Computed values

## Fe₃Co₄Sn₂ (P3̄m1)
SevenNet-l3i5 (machine-learned potential) results
formation energy: -0.03 eV/atom

## MgTa₅O₁₂ (C2)
hybrid DFT (HSE06) results
remark: doubtful: it includes the strain energy of another functional's geometry
formation energy: -2.65 eV/atom

## W₄Ni₃ (P6/mmm)
DFT-LDA results
formation energy: 0.03 eV/atom

## Mn₅Au (P6̄2m)
optB88-vdW results
remark: doubtful
formation energy: 0.48 eV/atom

## HfZrCo₂Zn₂ (Amm2)
DFT (r2SCAN) results
formation energy: -0.32 eV/atom

## SrAu₂GeS₂Se₂ (P1)
SevenNet-0 (machine-learned potential) results
remark: doubtful: it relaxed to a cell whose proportions differ from the given one's by over 8%
formation energy: -0.70 eV/atom

## PbZn₄S₅ (I4/mmm)
DFT (r2SCAN) results
formation energy: -0.54 eV/atom

## Pt₃Au₇ (Amm2)
DFT (PBEsol) results
formation energy: 0.04 eV/atom

## Y2ZnIn (P4/mmm)
BEEF-vdW results
formation energy: -0.44 eV/atom

## BiAlBr₆ (R3̄)
DFT-LDA results
formation energy: -1.18 eV/atom

## KLiSn₄Br₁₀ (I422)
DFT-LDA results
remark: doubtful: it includes the strain energy of another functional's geometry
formation energy: -1.20 eV/atom

## In₂Al₃BN₆ (R3)
DFT (PBEsol) results
formation energy: -0.85 eV/atom

## ScAgIn₂ (Fm3̄m)
DFT (PBEsol) results
formation energy: -0.24 eV/atom

## ZrSe2 (P4/nmm)
DFT (PBEsol) results
formation energy: -1.12 eV/atom

## Cd₇S₂Se₂Te₃ (R3̄m)
MACE-MPA-0 (machine-learned potential) results
formation energy: -0.39 eV/atom

## MnCo6Ga6 (Immm)
DFT (PBEsol) results
formation energy: -0.17 eV/atom

## VNiSi3 (P2/m)
DFT (r2SCAN) results
remark: doubtful
formation energy: -0.15 eV/atom

## Pd₅Cu₄ (I4/mmm)
DFT (r2SCAN) results
formation energy: -0.09 eV/atom

## Ni₅Cu₄Ge₂Sb (P3m1)
DFT (r2SCAN) results
remark: doubtful: it includes the strain energy of another functional's geometry
formation energy: -0.04 eV/atom

## half-Heusler VCoGe
RPA@r²SCAN results
remark: doubtful: it includes the strain energy of another functional's geometry
formation energy: -0.35 eV/atom

## SnHg₅S₃Te₃ (Cm)
DFT (PBEsol) results
formation energy: -0.12 eV/atom

## Pb3Sn2S2Te3 (R3m)
DFT (PBEsol) results
formation energy: -0.39 eV/atom

## TaIr2 (P6422)
DFT (PBEsol) results
formation energy: -0.38 eV/atom

## Mn₂IrCo₂AuAl₂ (Imma)
DFT (r2SCAN) results
remark: doubtful: it includes the strain energy of another functional's geometry
formation energy: -0.47 eV/atom